Relaxed structures from a DFT study of the reaction N2H4* → NH2NH* + H* on Ru(10-15) precovered with 0.6 cymene per nm²

They can include metastable forms and reference structures, such as a clean host or a free molecule. Learned potentials proposed many of the starting structures, and made any amorphous part.

A slab (C10H14Ru100), relaxed in rev-vdW-DF2 with the first 50 atoms held:
124
Lattice="14.2115 0 0 -6.4626 11.9131 0 0 0 25" pbc="T T F"
Ru 7.378 0.919 6
Ru 6.086 3.301 6
Ru 4.793 5.684 6
Ru 3.501 8.067 6
Ru 2.208 10.449 6
Ru 0.273 0.148 6.134
Ru -1.02 2.53 6.134
Ru -2.312 4.913 6.134
Ru -3.605 7.296 6.134
Ru -4.897 9.678 6.134
Ru 4.793 1.058 6.803
Ru 3.501 3.441 6.803
Ru 2.208 5.824 6.803
Ru 0.916 8.206 6.803
Ru -0.377 10.589 6.803
Ru 11.899 0.287 6.937
Ru 10.607 2.67 6.937
Ru 9.314 5.053 6.937
Ru 8.022 7.435 6.937
Ru 6.729 9.818 6.937
Ru 2.208 1.198 7.607
Ru 0.916 3.581 7.607
Ru -0.377 5.963 7.607
Ru -1.669 8.346 7.607
Ru -2.962 10.729 7.607
Ru 9.314 0.427 7.741
Ru 8.022 2.81 7.741
Ru 6.729 5.192 7.741
Ru 5.437 7.575 7.741
Ru 4.144 9.957 7.741
Ru -0.377 1.338 8.411
Ru -1.669 3.72 8.411
Ru -2.962 6.103 8.411
Ru -4.254 8.485 8.411
Ru -5.547 10.868 8.411
Ru 6.729 0.567 8.544
Ru 5.437 2.949 8.544
Ru 4.144 5.332 8.544
Ru 2.852 7.714 8.544
Ru 1.559 10.097 8.544
Ru 11.25 1.477 9.214
Ru 9.957 3.86 9.214
Ru 8.665 6.242 9.214
Ru 7.372 8.625 9.214
Ru 6.08 11.008 9.214
Ru 4.144 0.706 9.348
Ru 2.852 3.089 9.348
Ru 1.559 5.471 9.348
Ru 0.267 7.854 9.348
Ru -1.026 10.237 9.348
Ru 8.676 1.623 10.01
Ru 7.384 4.006 10.012
Ru 6.088 6.383 10.009
Ru 4.793 8.768 10.001
Ru 3.5 11.154 10.008
Ru 1.567 0.852 10.118
Ru 0.28 3.239 10.125
Ru -1.015 5.616 10.113
Ru -2.302 7.999 10.122
Ru -3.603 10.383 10.123
Ru 6.079 1.757 10.797
Ru 4.784 4.138 10.798
Ru 3.493 6.525 10.799
Ru 2.203 8.905 10.798
Ru 0.908 11.287 10.797
Ru 13.18 0.981 10.925
Ru 11.879 3.365 10.938
Ru 10.586 5.738 10.935
Ru 9.292 8.122 10.929
Ru 8.014 10.504 10.918
Ru 2.186 4.275 11.649
Ru -0.396 9.034 11.65
Ru 10.587 1.115 11.729
Ru 3.48 1.888 11.652
Ru 8.002 5.886 11.739
Ru 0.891 6.652 11.657
Ru 6.7 8.257 11.724
Ru 5.403 10.636 11.734
Ru -1.692 11.42 11.653
Ru 9.29 3.495 11.751
Ru 0.866 2.063 12.329
Ru -0.422 4.408 12.331
Ru -1.71 6.782 12.328
Ru -2.982 9.136 12.319
Ru -4.285 11.551 12.377
Ru 7.975 1.241 12.471
Ru 6.68 3.626 12.472
Ru 5.384 6.008 12.472
Ru 4.096 8.393 12.471
Ru 2.803 10.771 12.472
Ru 12.565 2.234 13.086
Ru 11.287 4.596 13.09
Ru 10.016 6.938 13.082
Ru 8.72 9.348 13.131
Ru 7.366 11.745 13.11
Ru 5.496 1.439 13.237
Ru 4.196 3.811 13.236
Ru 2.904 6.2 13.238
Ru 1.612 8.584 13.238
Ru 0.314 10.969 13.235
C -4.306 11.547 14.628
H 3.16 0.038 14.818
C 1.047 0.564 14.797
H 1.298 1.633 14.853
H -2.44 9.532 14.998
C -4.527 10.143 15.018
H 11.162 0.164 15.081
H 12.931 2.058 15.106
C 13.956 0.151 15.237
C 7.248 10.65 15.2
C 8.347 9.708 15.261
H 6.25 10.277 15.428
C -3.355 9.399 15.603
H -3.551 8.319 15.686
H 8.171 8.736 15.734
C 12.975 1.159 15.811
C 11.556 0.626 15.999
H 10.879 1.447 16.274
H -3.139 9.789 16.615
H 5.064 11.794 16.811
H 0.297 2.217 16.974
C -0.69 1.757 17.117
H 12.834 2.525 17.502
H 13.617 0.965 17.877
